Relaxed structures from a DFT study of N on Si's site at the Si core of the basal 30° Shockley partial in SiC (P63mc)

They can include metastable forms and reference structures, such as a clean host or a free molecule. Learned potentials proposed many of the starting structures, and made any amorphous part.

The defect in the dipole's cell (C448NSi447, charge +1), relaxed in r2SCAN:
896
Lattice="19.1785 -20.1684 -0.681 18.2296 20.1684 0.7312 0 0 12.3107" pbc="T T T"
Si 11.87 0.264 0.047
Si 20.829 -2.195 0.133
C 15.401 -0.33 0.087
C 17.265 -17.957 0.191
Si 20.833 -17.332 0.195
C 20.885 -15.442 0.249
C 20.904 -5.347 0.242
Si 19.11 -4.726 0.229
C 19.064 -2.83 0.159
C 24.48 -2.744 0.186
Si 15.496 -2.219 0.193
Si 26.276 -2.091 0.212
C 15.55 -15.435 0.286
Si 19.113 -14.808 0.26
C 19.14 -12.913 0.291
C 24.501 -12.925 0.314
Si 15.585 -12.288 0.325
Si 20.926 -12.288 0.292
C 15.592 -10.405 0.326
C 20.933 -10.395 0.303
Si 17.37 -9.771 0.303
Si 22.715 -9.759 0.324
C 17.363 -7.879 0.285
C 22.71 -7.854 0.318
Si 15.583 -7.262 0.299
Si 20.921 -7.24 0.284
C 15.565 -5.376 0.272
Si 13.784 -4.757 0.312
Si 24.496 -4.672 0.277
C 13.746 -2.864 0.276
Si 10.251 -2.319 0.337
C 13.805 -12.906 0.365
C 10.257 -10.399 0.427
C 26.288 -10.401 0.384
Si 12.036 -9.778 0.376
C 12.033 -7.897 0.357
Si 10.253 -7.288 0.418
Si 26.287 -7.211 0.392
C 10.25 -5.416 0.422
C 26.288 -5.294 0.359
Si 28.071 -9.768 0.451
C 28.068 -7.852 0.476
Si 8.479 -4.787 0.496
Si 29.892 -4.69 0.535
C 8.487 -2.908 0.535
C 31.668 -5.343 0.594
C 29.926 -2.778 0.59
Si 8.666 0.247 0.592
C 3.217 -2.845 0.665
Si 4.997 -2.222 0.65
Si 31.744 -2.188 0.684
C 5.07 -0.328 0.748
C 31.838 -0.292 0.827
Si 3.322 0.312 0.777
Si 35.412 0.322 0.835
Si 30.108 0.373 0.905
C 3.422 2.203 0.873
Si 7.049 2.787 0.938
C 8.847 2.114 0.989
C 30.209 2.25 1.031
Si 33.739 2.847 0.961
C 7.089 4.685 0.996
Si 5.303 5.338 0.965
Si 7.112 7.861 1.041
Si 28.493 2.944 1.14
Si 10.698 5.296 1.122
Si 32.019 5.375 1.07
C 10.69 7.213 1.124
C 28.48 4.795 1.157
Si 26.709 5.41 1.242
C 26.708 7.285 1.232
Si 12.472 7.853 1.206
Si 28.486 7.898 1.172
C 12.464 9.755 1.215
Si 24.927 10.396 1.228
C 24.929 12.277 1.223
Si 12.471 12.926 1.247
C 24.982 2.264 1.327
C 12.498 4.684 1.259
C 23.182 4.753 1.324
Si 16.077 5.35 1.328
Si 21.402 5.376 1.343
C 16.053 7.247 1.283
C 21.385 7.265 1.31
Si 17.828 7.877 1.304
Si 23.155 7.892 1.284
C 17.817 9.766 1.292
C 23.151 9.771 1.265
Si 14.248 10.391 1.261
Si 19.596 10.399 1.292
C 14.251 12.294 1.281
C 19.602 12.292 1.299
Si 17.826 12.915 1.308
Si 23.158 12.907 1.27
C 17.85 14.805 1.339
C 23.173 14.79 1.301
Si 16.079 15.439 1.337
Si 21.409 15.43 1.337
Si 25.095 0.39 1.433
C 14.343 2.189 1.423
C 19.711 2.217 1.427
Si 12.525 2.785 1.354
Si 17.919 2.838 1.427
Si 23.209 2.873 1.375
C 17.867 4.726 1.358
C 16.126 17.335 1.398
Si 17.918 17.964 1.416
C 23.38 -0.289 1.518
Si 19.815 0.323 1.533
C 17.993 19.859 1.494
C 18.069 -0.32 1.574
Si 14.456 0.298 1.601
C 19.927 -17.959 1.72
Si 18.165 -17.328 1.739
C 16.401 -2.846 1.732
C 21.748 -2.814 1.693
Si 18.157 -2.209 1.685
Si 23.519 -2.173 1.69
C 12.666 -0.353 1.694
C 18.213 -15.439 1.794
Si 16.446 -14.804 1.825
Si 21.792 -14.815 1.798
C 21.818 -12.915 1.829
Si 18.252 -12.289 1.835
C 18.261 -10.401 1.84
Si 20.04 -9.766 1.838
C 14.695 -7.883 1.847
C 20.033 -7.869 1.824
Si 18.25 -7.252 1.816
C 18.23 -5.363 1.78
C 23.593 -5.318 1.814
Si 16.444 -4.739 1.792
Si 21.79 -4.712 1.774
C 27.22 -2.723 1.821
Si 12.831 -2.235 1.808
C 16.47 -12.913 1.856
Si 12.923 -12.279 1.914
Si 23.606 -12.293 1.851
C 12.926 -10.403 1.907
C 23.611 -10.393 1.869
Si 14.702 -9.773 1.868
Si 25.394 -9.759 1.913
C 25.39 -7.844 1.919
Si 12.914 -7.268 1.884
Si 23.602 -7.223 1.858
C 12.896 -5.382 1.867
Si 11.115 -4.76 1.944
Si 27.197 -4.66 1.903
Si 9.365 -9.778 1.975
C 9.363 -7.903 1.962
Si 7.59 -7.278 2.022
Si 28.968 -7.223 2.032
C 7.598 -5.403 2.045
C 28.979 -5.311 2.047
C 11.069 -2.834 1.951
Si 5.838 -4.751 2.105
Si 7.665 -2.26 2.117
Si 29.048 -2.166 2.139
Si 32.579 -4.72 2.157
C 5.875 -2.857 2.163
C 32.623 -2.82 2.222
Si 2.345 -2.209 2.215
C 7.825 -0.368 2.196
Si 34.426 -2.201 2.263
C 2.414 -0.314 2.293
Si 0.661 0.319 2.315
Si 6.023 0.287 2.277
C 29.221 -0.283 2.417
C 34.503 -0.305 2.36
Si 32.746 0.332 2.395
Si 27.628 0.544 2.397
C 6.124 2.174 2.445
Si 4.342 2.82 2.43
C 32.842 2.22 2.495
C 4.393 4.713 2.488
Si 9.781 2.726 2.62
Si 31.099 2.869 2.569
C 9.791 4.646 2.626
C 31.124 4.75 2.615
Si 8.001 5.309 2.559
C 8.008 7.223 2.585
C 27.604 2.335 2.678
Si 29.369 5.407 2.691
C 29.373 7.282 2.7
Si 9.793 7.849 2.653
C 9.787 9.757 2.679
Si 11.57 10.393 2.745
Si 25.836 2.926 2.828
C 25.827 4.788 2.8
Si 13.396 5.329 2.8
Si 24.051 5.399 2.847
C 13.376 7.231 2.76
C 24.044 7.279 2.822
Si 15.154 7.866 2.811
Si 20.493 7.886 2.846
Si 25.817 7.9 2.777
C 15.143 9.76 2.806
C 20.486 9.77 2.83
C 25.816 9.772 2.758
Si 16.925 10.395 2.829
Si 22.262 10.401 2.809
C 11.57 12.303 2.771
C 16.93 12.292 2.842
C 22.267 12.288 2.811
Si 15.151 12.916 2.83
Si 20.494 12.914 2.839
C 11.608 2.135 2.896
C 22.356 2.232 2.931
C 15.193 4.713 2.868
C 20.528 4.737 2.894
Si 18.744 5.362 2.89
C 18.721 7.256 2.85
C 15.174 14.81 2.861
C 20.515 14.801 2.87
Si 18.747 15.436 2.887
C 18.791 17.33 2.945
C 26.076 -0.245 2.975
Si 22.457 0.342 3.044
C 17.042 2.206 2.975
Si 15.241 2.824 2.95
Si 20.574 2.85 2.954
C 15.41 -0.335 3.132
C 20.715 -0.31 3.088
Si 17.155 0.311 3.088
C 19.06 -2.832 3.238
Si 20.823 -2.198 3.211
C 17.265 -17.957 3.269
Si 20.834 -17.333 3.272
C 20.886 -15.442 3.327
Si 19.112 -14.809 3.338
C 15.566 -5.377 3.346
C 20.902 -5.349 3.319
Si 19.109 -4.728 3.307
C 13.747 -2.868 3.333
C 24.459 -2.781 3.262
Si 15.496 -2.223 3.258
Si 26.245 -2.133 3.284
Si 11.794 0.254 3.296
C 15.55 -15.435 3.363
C 13.804 -12.906 3.443
C 19.14 -12.913 3.369
C 24.499 -12.922 3.392
Si 15.585 -12.288 3.402
Si 20.926 -12.289 3.369
C 15.592 -10.405 3.4
C 20.933 -10.396 3.38
Si 17.37 -9.772 3.379
Si 22.715 -9.761 3.4
C 12.034 -7.896 3.434
C 17.364 -7.879 3.361
C 22.709 -7.856 3.393
Si 15.584 -7.262 3.376
Si 20.921 -7.242 3.361
C 26.287 -5.297 3.433
Si 13.785 -4.759 3.384
Si 24.484 -4.688 3.356
C 10.257 -10.396 3.505
C 26.289 -10.401 3.462
Si 12.037 -9.777 3.453
Si 28.072 -9.768 3.528
Si 10.254 -7.29 3.486
Si 26.287 -7.212 3.468
C 10.249 -5.419 3.492
C 28.069 -7.852 3.553
Si 8.477 -4.792 3.585
Si 29.895 -4.699 3.623
C 8.475 -2.919 3.646
Si 10.23 -2.318 3.598
C 31.671 -5.347 3.673
C 3.217 -2.844 3.737
C 29.932 -2.795 3.687
Si 4.998 -2.222 3.72
Si 31.745 -2.189 3.77
C 5.079 -0.327 3.792
Si 3.325 0.312 3.834
Si 8.594 0.261 3.841
C 31.836 -0.293 3.921
Si 35.413 0.322 3.913
C 3.424 2.202 3.948
Si 30.088 0.36 3.999
Si 7.035 2.802 4.023
Si 33.739 2.846 4.039
Si 5.299 5.343 4.043
C 8.812 2.138 4.086
C 30.197 2.241 4.102
C 7.082 4.696 4.075
Si 32.018 5.376 4.148
Si 7.111 7.861 4.118
C 10.219 -0.508 4.16
Si 28.472 2.92 4.222
C 28.478 4.789 4.237
Si 10.7 5.297 4.197
C 10.691 7.212 4.2
Si 28.486 7.902 4.25
C 12.504 4.688 4.33
Si 26.708 5.416 4.321
C 26.708 7.29 4.31
Si 12.473 7.852 4.283
C 12.465 9.755 4.293
C 23.15 9.775 4.343
Si 14.248 10.39 4.339
Si 24.927 10.398 4.305
C 24.929 12.279 4.3
Si 12.472 12.923 4.325
Si 23.158 12.908 4.345
C 24.998 2.262 4.388
Si 12.539 2.795 4.426
Si 23.219 2.87 4.448
C 17.866 4.725 4.437
C 23.182 4.754 4.4
Si 16.076 5.348 4.406
Si 21.402 5.375 4.42
C 16.052 7.246 4.362
C 21.384 7.265 4.387
Si 17.827 7.877 4.382
Si 23.152 7.898 4.362
C 17.817 9.766 4.37
Si 19.596 10.399 4.37
C 14.252 12.293 4.359
C 19.602 12.292 4.377
Si 17.826 12.915 4.386
C 17.85 14.805 4.417
C 23.173 14.791 4.373
Si 16.079 15.438 4.415
Si 21.409 15.431 4.412
Si 25.112 0.377 4.496
C 14.361 2.191 4.495
C 19.707 2.215 4.507
Si 17.916 2.836 4.506
C 16.126 17.335 4.475
Si 17.918 17.964 4.494
C 23.372 -0.286 4.582
Si 19.805 0.321 4.613
C 17.993 19.859 4.572
C 18.051 -0.32 4.654
Si 14.542 0.297 4.663
C 19.928 -17.961 4.798
Si 18.164 -17.331 4.818
C 16.389 -2.843 4.81
C 21.742 -2.817 4.769
Si 18.149 -2.209 4.763
Si 23.51 -2.174 4.762
C 12.851 -0.368 4.752
C 18.212 -15.441 4.872
Si 16.444 -14.806 4.903
Si 21.788 -14.811 4.876
C 16.468 -12.914 4.934
C 21.817 -12.913 4.907
Si 18.251 -12.289 4.913
Si 23.606 -12.293 4.929
C 18.259 -10.401 4.918
C 23.61 -10.393 4.947
Si 14.707 -9.779 4.945
Si 20.039 -9.767 4.916
C 14.707 -7.896 4.925
C 20.032 -7.87 4.902
Si 18.248 -7.252 4.894
Si 23.6 -7.229 4.936
C 12.93 -5.421 4.945
C 18.227 -5.363 4.858
C 23.587 -5.332 4.892
Si 16.439 -4.738 4.871
Si 21.788 -4.716 4.851
C 27.2 -2.731 4.895
Si 12.877 -2.262 4.882
Si 12.922 -12.278 4.992
C 12.928 -10.401 4.985
Si 25.395 -9.759 4.991
C 9.366 -7.896 5.041
C 25.39 -7.845 4.997
Si 12.931 -7.288 4.962
Si 11.155 -4.84 5.018
Si 27.191 -4.662 4.981
C 11.17 -3.01 5.021
Si 9.367 -9.776 5.054
Si 7.589 -7.28 5.102
Si 28.967 -7.225 5.111
C 7.59 -5.408 5.126
C 28.975 -5.318 5.128
Si 5.828 -4.757 5.184
Si 32.582 -4.723 5.235
C 5.842 -2.871 5.243
Si 7.602 -2.252 5.199
Si 29.022 -2.151 5.221
C 32.63 -2.825 5.301
Si 2.351 -2.209 5.293
Si 34.428 -2.201 5.341
C 7.614 -0.359 5.296
C 2.43 -0.313 5.37
C 34.512 -0.306 5.437
Si 0.666 0.317 5.394
Si 5.927 0.302 5.368
C 29.156 -0.263 5.505
Si 32.761 0.331 5.468
C 6.099 2.188 5.525
Si 4.332 2.832 5.51
C 32.84 2.219 5.571
Si 31.093 2.864 5.64
C 4.387 4.721 5.566
Si 8.002 5.31 5.636
Si 9.8 2.74 5.687
C 9.797 4.653 5.702
C 31.122 4.747 5.69
C 8.008 7.223 5.663
Si 9.793 7.849 5.73
C 27.587 2.369 5.768
Si 29.368 5.413 5.763
C 13.374 7.229 5.839
C 29.374 7.287 5.777
C 9.787 9.757 5.757
C 25.817 9.776 5.836
Si 11.57 10.392 5.823
C 11.57 12.302 5.849
C 10.246 -0.516 5.9
Si 25.835 2.932 5.899
C 15.191 4.712 5.949
C 25.82 4.796 5.877
Si 13.394 5.325 5.881
Si 24.048 5.403 5.923
C 18.722 7.255 5.928
C 24.041 7.283 5.899
Si 15.154 7.865 5.889
Si 20.493 7.886 5.924
Si 25.816 7.904 5.855
C 15.143 9.759 5.884
C 20.486 9.771 5.908
Si 16.925 10.394 5.907
Si 22.262 10.403 5.888
C 16.93 12.292 5.92
C 22.268 12.291 5.889
Si 15.152 12.915 5.908
Si 20.495 12.915 5.917
C 15.176 14.809 5.939
C 20.516 14.802 5.948
C 25.95 -0.287 6.035
C 11.639 2.153 5.956
C 22.363 2.23 6.007
Si 15.238 2.822 6.031
Si 20.579 2.849 6.03
C 20.53 4.736 5.971
Si 18.746 5.362 5.968
Si 18.748 15.437 5.965
C 18.792 17.332 6.023
Si 22.462 0.337 6.114
Si 27.587 0.552 6.127
C 17.04 2.206 6.058
C 15.403 -0.331 6.244
C 20.717 -0.311 6.165
Si 11.871 0.264 6.202
Si 17.154 0.311 6.188
C 17.261 -17.958 6.348
C 19.058 -2.833 6.314
C 24.435 -2.799 6.339
Si 15.497 -2.22 6.349
Si 20.822 -2.2 6.288
Si 26.208 -2.141 6.349
Si 20.832 -17.333 6.351
C 15.546 -15.438 6.442
C 20.885 -15.442 6.405
Si 19.112 -14.809 6.416
C 19.14 -12.913 6.447
Si 20.925 -12.289 6.447
C 17.364 -7.879 6.44
Si 20.92 -7.243 6.439
C 15.566 -5.376 6.428
C 20.901 -5.351 6.397
Si 19.109 -4.728 6.384
Si 24.475 -4.697 6.433
C 13.747 -2.864 6.432
C 13.801 -12.909 6.521
C 24.501 -12.925 6.47
Si 15.583 -12.289 6.482
C 15.592 -10.406 6.481
C 20.933 -10.396 6.458
C 26.288 -10.401 6.54
Si 12.037 -9.779 6.532
Si 17.37 -9.772 6.458
Si 22.715 -9.761 6.479
C 12.034 -7.897 6.513
C 22.709 -7.858 6.472
Si 15.584 -7.262 6.455
Si 26.286 -7.213 6.547
C 26.282 -5.298 6.512
Si 13.784 -4.757 6.467
Si 10.251 -2.32 6.493
C 10.258 -10.4 6.585
Si 28.072 -9.768 6.606
C 28.068 -7.852 6.632
Si 10.254 -7.288 6.574
C 10.25 -5.417 6.577
Si 8.479 -4.787 6.651
Si 29.895 -4.698 6.698
C 8.487 -2.908 6.691
Si 8.667 0.247 6.747
C 31.671 -5.347 6.751
C 3.217 -2.845 6.821
C 29.935 -2.798 6.758
Si 4.996 -2.222 6.806
Si 31.749 -2.192 6.845
C 5.07 -0.328 6.904
Si 3.321 0.312 6.932
C 31.868 -0.297 6.991
Si 35.406 0.321 6.995
C 3.422 2.203 7.029
Si 30.137 0.345 7.063
C 8.847 2.114 7.145
Si 7.049 2.787 7.093
Si 33.733 2.843 7.118
Si 5.303 5.339 7.12
C 30.196 2.24 7.179
C 7.089 4.686 7.151
Si 32.013 5.372 7.226
Si 7.112 7.861 7.196
Si 28.477 2.967 7.294
C 28.485 4.818 7.32
Si 10.698 5.296 7.278
C 10.69 7.213 7.279
Si 28.486 7.895 7.331
C 12.498 4.684 7.414
Si 26.707 5.42 7.396
C 16.053 7.246 7.439
C 26.706 7.293 7.387
Si 12.473 7.853 7.361
Si 23.153 7.897 7.44
C 12.464 9.755 7.371
C 17.818 9.766 7.448
C 23.15 9.775 7.422
Si 14.248 10.39 7.417
Si 19.596 10.399 7.448
Si 24.927 10.397 7.384
C 14.252 12.293 7.437
C 24.929 12.277 7.379
Si 12.472 12.924 7.403
Si 23.158 12.907 7.426
C 25 2.251 7.467
Si 12.525 2.785 7.51
Si 23.224 2.867 7.526
C 17.868 4.726 7.515
C 23.183 4.752 7.477
Si 16.078 5.35 7.484
Si 21.403 5.374 7.499
C 21.384 7.264 7.465
Si 17.828 7.877 7.46
C 19.602 12.293 7.455
Si 17.826 12.916 7.464
C 17.849 14.806 7.494
C 23.173 14.79 7.456
Si 16.078 15.439 7.494
Si 21.409 15.43 7.492
Si 25.074 0.353 7.585
C 14.344 2.189 7.578
C 19.714 2.216 7.585
Si 17.921 2.837 7.583
C 16.123 17.336 7.556
Si 17.916 17.964 7.573
C 18.073 -0.321 7.734
C 23.351 -0.298 7.682
Si 19.822 0.322 7.695
C 17.988 19.859 7.652
C 21.736 -2.821 7.85
Si 18.158 -2.21 7.843
Si 23.503 -2.183 7.842
Si 14.457 0.298 7.756
C 19.926 -17.959 7.875
Si 18.163 -17.329 7.895
C 18.212 -15.44 7.949
C 18.231 -5.363 7.937
Si 16.445 -4.739 7.949
Si 21.785 -4.717 7.93
C 16.401 -2.846 7.888
C 12.667 -0.353 7.85
Si 16.445 -14.806 7.98
Si 21.792 -14.814 7.953
C 16.469 -12.914 8.011
C 21.818 -12.915 7.984
Si 18.252 -12.289 7.99
Si 23.606 -12.292 8.006
C 18.26 -10.401 7.996
C 23.61 -10.393 8.025
Si 14.701 -9.775 8.023
Si 20.04 -9.766 7.994
C 14.695 -7.884 8.003
C 20.034 -7.869 7.981
Si 12.914 -7.269 8.039
Si 18.25 -7.252 7.973
Si 23.6 -7.229 8.016
C 12.896 -5.382 8.023
C 23.585 -5.332 7.974
C 27.205 -2.72 7.966
Si 12.831 -2.235 7.963
Si 12.919 -12.284 8.072
C 12.925 -10.406 8.063
Si 9.365 -9.78 8.131
Si 25.394 -9.759 8.069
C 9.363 -7.904 8.118
C 25.39 -7.845 8.075
Si 11.115 -4.76 8.099
Si 27.192 -4.656 8.056
C 11.07 -2.834 8.106
Si 7.59 -7.279 8.178
Si 28.967 -7.222 8.189
C 7.598 -5.404 8.201
C 28.975 -5.311 8.207
Si 5.838 -4.751 8.261
Si 32.577 -4.719 8.316
C 5.875 -2.857 8.319
Si 7.665 -2.26 8.273
Si 29.044 -2.157 8.296
C 32.619 -2.82 8.387
Si 2.345 -2.209 8.371
Si 34.422 -2.201 8.424
C 7.825 -0.368 8.351
C 2.413 -0.314 8.448
Si 6.023 0.287 8.432
C 34.497 -0.306 8.528
Si 0.66 0.319 8.472
Si 27.628 0.544 8.48
C 29.259 -0.29 8.606
Si 32.736 0.329 8.566
C 6.124 2.175 8.6
Si 4.342 2.82 8.585
C 4.393 4.714 8.643
C 32.835 2.216 8.655
Si 31.087 2.859 8.72
Si 8.001 5.309 8.715
C 8.008 7.223 8.74
Si 9.781 2.726 8.775
C 9.791 4.646 8.781
C 31.119 4.742 8.774
Si 9.793 7.85 8.808
C 9.787 9.757 8.835
C 27.614 2.354 8.855
Si 29.36 5.391 8.861
C 13.376 7.231 8.916
C 29.369 7.272 8.868
Si 25.817 7.898 8.934
C 25.816 9.771 8.916
Si 11.569 10.393 8.901
C 11.569 12.304 8.927
Si 25.853 2.923 8.973
C 15.193 4.713 9.023
C 25.827 4.789 8.951
Si 13.396 5.329 8.955
Si 18.747 5.361 9.046
Si 24.054 5.397 8.999
C 18.722 7.255 9.006
C 24.043 7.279 8.976
Si 15.154 7.866 8.966
Si 20.494 7.885 9.002
C 15.143 9.76 8.962
C 20.486 9.77 8.986
Si 16.925 10.395 8.984
Si 22.262 10.401 8.966
C 16.93 12.293 8.998
C 22.267 12.288 8.967
Si 15.151 12.917 8.986
Si 20.494 12.914 8.995
C 15.173 14.811 9.017
C 20.515 14.801 9.025
Si 18.747 15.436 9.043
C 26.065 -0.25 9.133
C 11.608 2.135 9.052
C 17.042 2.206 9.131
C 22.367 2.23 9.087
Si 15.241 2.824 9.106
Si 20.582 2.848 9.109
C 20.532 4.735 9.05
C 18.79 17.33 9.1
Si 17.157 0.311 9.246
Si 22.479 0.34 9.213
C 15.411 -0.335 9.288
C 20.729 -0.309 9.26
C 17.264 -17.957 9.425
Si 20.834 -17.333 9.426
C 19.062 -2.831 9.397
C 24.452 -2.785 9.412
Si 15.497 -2.223 9.414
Si 20.827 -2.197 9.372
Si 26.232 -2.119 9.425
C 15.55 -15.436 9.519
C 20.886 -15.442 9.482
Si 19.113 -14.809 9.493
C 19.14 -12.913 9.524
C 24.499 -12.922 9.547
Si 20.926 -12.288 9.524
C 20.933 -10.395 9.536
Si 17.37 -9.772 9.535
C 17.364 -7.879 9.517
Si 15.584 -7.262 9.532
Si 20.921 -7.241 9.519
C 15.566 -5.377 9.502
C 20.903 -5.348 9.479
Si 13.785 -4.759 9.54
Si 19.11 -4.727 9.465
Si 24.482 -4.687 9.508
C 13.748 -2.868 9.488
Si 11.794 0.254 9.451
C 13.805 -12.909 9.598
Si 15.585 -12.289 9.557
C 15.592 -10.406 9.556
C 26.288 -10.401 9.617
Si 12.036 -9.779 9.608
Si 22.715 -9.76 9.558
C 12.033 -7.898 9.59
C 22.71 -7.855 9.554
Si 10.253 -7.29 9.641
Si 26.287 -7.211 9.623
C 10.249 -5.419 9.648
C 26.285 -5.295 9.589
C 10.256 -10.399 9.662
Si 28.071 -9.768 9.683
C 28.068 -7.852 9.709
Si 8.477 -4.792 9.74
C 31.665 -5.341 9.83
Si 29.886 -4.688 9.786
C 8.475 -2.919 9.801
Si 10.23 -2.318 9.753
C 3.217 -2.845 9.892
C 29.913 -2.775 9.862
Si 4.998 -2.222 9.875
Si 31.731 -2.185 9.936
C 5.079 -0.327 9.947
Si 3.325 0.312 9.989
Si 8.594 0.261 9.996
C 31.805 -0.291 10.113
Si 35.413 0.322 10.072
C 3.425 2.202 10.103
Si 30.037 0.373 10.171
C 8.812 2.138 10.241
Si 7.035 2.802 10.178
Si 33.737 2.846 10.194
C 7.082 4.696 10.231
Si 5.299 5.344 10.198
C 10.219 -0.508 10.315
C 30.199 2.239 10.269
Si 32.018 5.373 10.303
Si 7.111 7.861 10.274
Si 28.458 2.852 10.4
C 28.466 4.744 10.429
Si 10.7 5.297 10.352
C 10.691 7.213 10.355
Si 12.473 7.853 10.438
Si 28.484 7.898 10.409
C 12.464 9.755 10.449
C 25.011 2.27 10.54
C 12.504 4.688 10.485
Si 26.709 5.398 10.478
C 16.052 7.246 10.517
C 21.386 7.263 10.543
C 26.709 7.278 10.467
Si 17.827 7.876 10.538
Si 23.156 7.892 10.518
C 17.817 9.766 10.525
C 23.151 9.771 10.5
Si 14.247 10.391 10.494
Si 19.596 10.399 10.526
Si 24.927 10.397 10.461
C 14.25 12.295 10.514
C 19.602 12.292 10.533
C 24.929 12.278 10.456
Si 12.469 12.927 10.481
Si 17.826 12.915 10.541
Si 23.158 12.908 10.501
C 23.173 14.791 10.529
C 14.36 2.191 10.65
Si 12.538 2.795 10.581
Si 23.229 2.868 10.601
C 17.866 4.725 10.592
C 23.188 4.751 10.555
Si 16.076 5.348 10.561
Si 21.406 5.374 10.577
C 17.85 14.805 10.572
Si 16.079 15.438 10.571
Si 21.409 15.431 10.567
C 16.126 17.334 10.633
Si 17.918 17.964 10.65
Si 25.197 0.399 10.654
C 19.709 2.216 10.662
Si 17.917 2.836 10.661
C 17.992 19.859 10.73
C 18.053 -0.319 10.812
C 23.437 -0.278 10.771
Si 14.54 0.297 10.818
Si 19.809 0.322 10.772
C 21.756 -2.809 10.929
Si 18.151 -2.208 10.92
Si 23.53 -2.164 10.919
C 12.851 -0.368 10.907
C 19.93 -17.96 10.953
Si 18.166 -17.329 10.972
C 18.214 -15.44 11.027
Si 21.789 -14.81 11.031
C 18.227 -5.362 11.014
Si 16.44 -4.738 11.027
Si 21.793 -4.709 11.009
C 16.39 -2.842 10.967
C 27.185 -2.725 11.046
Si 12.876 -2.262 11.037
Si 16.446 -14.805 11.057
C 16.47 -12.913 11.088
C 21.817 -12.912 11.062
Si 12.923 -12.28 11.147
Si 18.252 -12.289 11.068
Si 23.606 -12.292 11.085
C 12.927 -10.403 11.14
C 18.26 -10.401 11.073
C 23.611 -10.393 11.103
Si 14.707 -9.779 11.101
Si 20.039 -9.766 11.072
Si 25.395 -9.758 11.147
C 14.706 -7.896 11.08
C 20.032 -7.869 11.059
Si 12.931 -7.289 11.117
Si 18.248 -7.251 11.05
Si 23.603 -7.222 11.096
C 12.929 -5.421 11.1
C 23.594 -5.318 11.055
Si 27.188 -4.658 11.136
Si 9.366 -9.775 11.209
C 9.365 -7.896 11.196
C 25.391 -7.843 11.153
Si 11.155 -4.839 11.173
C 11.17 -3.01 11.176
Si 7.588 -7.28 11.257
Si 28.965 -7.224 11.266
C 7.59 -5.408 11.281
C 28.97 -5.316 11.284
Si 5.828 -4.757 11.339
Si 32.581 -4.721 11.39
C 5.842 -2.871 11.398
Si 7.602 -2.252 11.354
Si 2.352 -2.209 11.448
Si 28.966 -2.114 11.391
C 32.628 -2.824 11.457
Si 34.427 -2.201 11.497
C 7.614 -0.358 11.451
C 2.432 -0.313 11.525
Si 0.669 0.318 11.548
Si 5.927 0.303 11.524
C 34.509 -0.305 11.596
Si 32.756 0.334 11.628
C 6.099 2.188 11.68
C 32.843 2.221 11.729
Si 4.332 2.832 11.665
C 4.387 4.721 11.721
C 28.965 -0.16 11.764
Si 9.8 2.74 11.842
Si 31.099 2.867 11.796
C 31.125 4.748 11.847
Si 8.002 5.31 11.792
C 8.008 7.223 11.818
C 9.797 4.653 11.858
Si 29.368 5.404 11.921
C 29.374 7.28 11.934
Si 9.793 7.849 11.886
C 9.787 9.757 11.912
C 27.584 2.144 12
C 25.843 4.754 12.037
Si 13.393 5.326 12.036
C 13.374 7.229 11.994
Si 15.153 7.866 12.044
Si 25.82 7.898 12.01
C 15.143 9.76 12.039
C 25.817 9.772 11.992
Si 11.569 10.393 11.978
Si 22.262 10.401 12.043
C 11.568 12.304 12.005
C 22.268 12.29 12.044
C 10.245 -0.516 12.055
C 11.639 2.153 12.111
Si 25.839 2.877 12.071
C 15.191 4.713 12.104
C 20.531 4.736 12.126
Si 18.746 5.362 12.123
Si 24.059 5.383 12.079
C 18.722 7.255 12.083
C 24.05 7.269 12.055
Si 20.494 7.885 12.079
C 20.486 9.77 12.063
Si 16.924 10.395 12.062
C 16.93 12.292 12.075
Si 15.151 12.916 12.063
Si 20.495 12.915 12.072
C 15.175 14.809 12.094
C 20.517 14.802 12.103
Si 18.749 15.436 12.12
C 26.195 -0.143 12.233
C 17.039 2.206 12.213
C 22.366 2.233 12.161
Si 15.237 2.823 12.186
Si 20.579 2.849 12.184
C 18.794 17.331 12.178
C 20.729 -0.307 12.322
Si 17.151 0.312 12.342
Si 22.478 0.343 12.269
N 27.594 0.592 12.344
